ZrO₂(1̄11) (monoclinic, clean surface), surface Zr atom (bonded to 6 O and H; 1.4 Å below the adsorbate-free surface's top heavy atom; one of 3 alike) beside intact adsorbed Si2H6, coverage 0.75 per nm² / HSE06 ΔSCF on r2SCAN+rVV10 geometries (remark: its lab check passed, but had no case like this; at best metastable, as a reacted form is lower; less sure, as electrons probably drifted into a level that the hole pulls down; less sure for a transition metal in a compound) / Zr 3d5/2 binding energy shift relative to the substrate peak: -0.07 eV